Simulation summary

## Ca2ZnSn (P4/mmm), neutral native Ca interstitial, 32-atom cell, from the pure elements
rev-vdW-DF2 results
remark: doubtful
E_f: 1.11 eV

## CuIrGeS4 (Imma), neutral Ir-on-Ge antisite defect, 28-atom cell, from the pure elements
SOGGA11 results
remark: doubtful
E_f: 0.44 eV

## MoCu5 (R-3c), neutral vacancy on the Cu sublattice (next to 10 Cu and 2 Mo), 36-atom cell, Cu-rich
PET-OMAD-S (machine-learned potential) results
E_f: 1.09 eV

## TiPt4Se5Te5 (P3m1), neutral vacancy on the Te sublattice (site 3 of 5), 45-atom cell, from the pure elements
HSE06+D3(BJ) results
remark: doubtful: it includes the strain energy of another functional's geometry
E_f: 2.16 eV

## Cs2NbClI5 (I4mm), neutral vacancy on the I sublattice (site 1 of 2), 36-atom cell, from the pure elements
HSE results
remark: doubtful: it includes the strain energy of another functional's geometry
E_f: 1.35 eV

## Pd3Sn2S2 (I2_13), neutral vacancy on the Sn sublattice, 28-atom cell, from the pure elements
HSE results
remark: doubtful: it includes the strain energy of another functional's geometry
E_f: 1.21 eV

## MgNiSi (I4/mmm), neutral vacancy on the Ni sublattice, 30-atom cell, from the pure elements
LDA results
remark: doubtful: it includes the strain energy of another functional's geometry
E_f: 1.33 eV

## Ca5InSi2 (Fmmm), neutral N interstitial, 32-atom cell, from the pure elements
WC results
remark: doubtful: it includes the strain energy of another functional's geometry
E_f: -1.71 eV

## MnAu2Ga (Fm-3m), neutral vacancy on the Ga sublattice, 32-atom cell, from the pure elements
r²SCAN results
E_f: 0.70 eV

## ScAgZn2 (Fm-3m), neutral vacancy on the Ag sublattice, 32-atom cell, from the pure elements
r²SCAN results
E_f: 1.96 eV

## Zr4TaN4 (I4/m), neutral Ta-on-Zr antisite defect, 36-atom cell, from the pure elements
HSE results
remark: doubtful: it includes the strain energy of another functional's geometry
E_f: 1.47 eV

## Ag2PbGeS4 (Ama2), neutral Ge-on-Pb antisite, 32-atom cell, from the pure elements
r²SCAN results
E_f: 1.31 eV

## Sc5Co2Te (Fmmm), neutral Te-on-Co antisite defect, 32-atom cell, from the pure elements
SCAN results
remark: doubtful: it includes the strain energy of another functional's geometry
E_f: -1.19 eV

## Al5PAs2Sb2 (R3m), neutral Sb-on-P antisite defect, 70-atom cell, from the pure elements
LDA results
remark: doubtful: it includes the strain energy of another functional's geometry
E_f: 0.41 eV

## ordered RuCl2.5I0.5 (Amm2), neutral vacancy on the Cl sublattice (site 2 of 3), 32-atom cell, from the pure elements
r²SCAN+SOC results
remark: doubtful: it includes the strain energy of another functional's geometry
E_f: 2.59 eV

## Ti2Ir2Co2ZnAl (P-4m2), neutral Ir-on-Ti antisite defect (site 2 of 2), 32-atom cell, from the pure elements
GGA-PBEsol results
E_f: 2.79 eV

## YAg5 (F-43m), neutral Y-on-Ag antisite defect (6-fold site), 24-atom cell, Ag-rich
LDA results
remark: doubtful: it includes the strain energy of another functional's geometry
E_f: 0.90 eV

## Ti3Ge2 (P4/mbm), neutral vacancy on the Ti sublattice (4-fold site), 30-atom cell, Ge-rich
OFR2 results
remark: doubtful: it includes the strain energy of another functional's geometry
E_f: 1.68 eV

## Y6Ge2SbSe3 (P-1), neutral Sb-on-Y antisite defect (next to 1 Ge, 2 Sb and 3 Se), 36-atom cell, from the pure elements
GGA-PBEsol results
E_f: 3.15 eV

## YScTa2O8 (P2), neutral H interstitial, 24-atom cell, from the pure elements
LDA results
remark: doubtful: it includes the strain energy of another functional's geometry
E_f: 1.43 eV

## ZrWMoS6, neutral Mo-on-S antisite defect (next to 2 Mo and 1 W) in a sheet, 27-atom cell, from the pure elements
MACE-MPA-0 (machine-learned potential) results
E_f: 3.73 eV

## TiRhAl5 (P4/mmm), neutral vacancy on the Rh sublattice, 28-atom cell, from the pure elements
GGA-PBEsol results
E_f: 3.00 eV

## TiTaAlN (P-6m2), neutral vacancy on the N sublattice, 32-atom cell, from the pure elements
HSE results
remark: doubtful: it includes the strain energy of another functional's geometry
E_f: 2.92 eV

## Hf3Pd4Bi2Sb2 (Fmm2), neutral vacancy on the Sb sublattice, 33-atom cell, from the pure elements
HSE results
remark: doubtful: it includes the strain energy of another functional's geometry
E_f: 4.50 eV

## MnSnSe4 (C2/m), neutral Sn vacancy, 36-atom cell, from the pure elements
r²SCAN+rVV10 results
remark: doubtful
E_f: 3.83 eV

## Pd4NiCuSn2 (Pmmm), neutral Sn-on-Pd antisite defect (site 1 of 3), 32-atom cell, from the pure elements
HSE results
remark: doubtful: it includes the strain energy of another functional's geometry
E_f: 1.56 eV

## Ti2Sn2SSe7 (P1), neutral vacancy on the Sn sublattice (next to 6 Se), 36-atom cell, from the pure elements
mBEEF results
remark: doubtful: it includes the strain energy of another functional's geometry
E_f: 1.88 eV

## Al6AsSb5 (Pmm2), neutral As-on-Al antisite (site 4 of 4), 48-atom cell, from the pure elements
r²SCAN results
E_f: 1.74 eV

## MgY2ZrO6 (P2_1/c), neutral vacancy on the O sublattice (site 3 of 3), 40-atom cell, from the pure elements
LDA results
remark: doubtful: it includes the strain energy of another functional's geometry
E_f: 7.22 eV

## ordered ReSe0.5Te1.5 (P-1), neutral O interstitial, 36-atom cell, from the pure elements
r²SCAN results
remark: doubtful: it includes the strain energy of another functional's geometry
E_f: -0.42 eV

## La3B4 (Immm), neutral vacancy on the B sublattice (site 1 of 2), 35-atom cell, B-rich
r²SCAN results
E_f: 1.90 eV

## Cu2GaAlO4 (Pmma), neutral vacancy on the Ga sublattice, 32-atom cell, from the pure elements
SCAN+rVV10 results
remark: doubtful: it includes the strain energy of another functional's geometry
E_f: 6.96 eV